DFT results

KAuH3 (potassium gold hydride) (space group I4/mmm, no. 139), Sr dopant on a K site, 1/8 substitution
functional: hybrid DFT (HSE06)
calculated largest E_g near the Fermi energy: 1.761 eV
calculated energy gap between occupied and unoccupied states: 0.000 eV

Cs7Fe4F15 (space group P21/c), Al substituting for Fe (site 1 of 2), 1 in 8
functional: hybrid DFT (HSE06)
remark: doubtful: it includes the strain energy of another functional's geometry
substitutional energy: -1.10 eV

Rb2MnCu2Te4 (rubidium manganese copper telluride) (space group C2/m, no. 12)
functional: hybrid DFT (HSE06)
net magnetization: 0.39 μ_B/atom

Ta3WSe8 (tantalum tungsten selenide) (space group Cm, no. 8)
functional: DFT (r2SCAN)
remark: doubtful: it includes the strain energy of another functional's geometry
formation enthalpy: -0.84 eV atom⁻¹

NiWO4 (space group P21/c)
functional: DFT (PBEsol)
formation enthalpy: -1.63 eV atom⁻¹
measured: NiWO4 (P2/c): formation enthalpy = -270.9 kcal/mol (298 K)

Mg2BrI3 (space group Pm), sheet, 1 layer
functional: TASK
calculated min. direct gap: 5.898 eV

In1 Sb1 Se3, Pb dopant on an In site in a sheet, 25% Pb doping
functional: DFT (r2SCAN)
remark: doubtful: the moment doesn't fit the electron count, so bands are partly filled on this k-mesh
calculated largest E_g near the Fermi energy: 0.631 eV
calculated energy gap between occupied and unoccupied states: 0.000 eV

Ac1 B1 Li2 S4(100) surface (space group I-42m, no. 121), slab thickness = 12.6 Å
functional: MS0
remark: doubtful: it includes the strain energy of another functional's geometry
specific surface energy: 0.73 J/m²

Co3NiCu2 (space group Pm)
functional: r²SCAN+rVV10
N(E) within ~0.4 eV of E_F: 0.816 states/eV per atom
electron spin polarization in an energy window around E_F: -66.42 %
maximum site-projected spin moment: 2.002 μ_B

BeP2 (beryllium phosphide) (space group C2/c, no. 15), Mg dopant on a P site (site 2 of 5), 1/32 substitution
functional: hybrid DFT (HSE06)
calculated largest E_g near the Fermi energy: 0.213 eV
calculated energy gap between occupied and unoccupied states: 0.213 eV
net spin magnetic moment per cell: 1 μ_B
maximum site-projected spin moment: 0.068 μ_B

AlTaO4 (aluminum tantalum oxide) (space group P2/c, no. 13)
functional: hybrid DFT (HSE06)
calculated bandgap: 5.21 eV

intermetallic Mg3Pd4Al2(10-10) surface (space group P-3m1, no. 164), slab thickness = 11.3 Å
functional: rev-vdW-DF2
calculated bandgap: 0.00 eV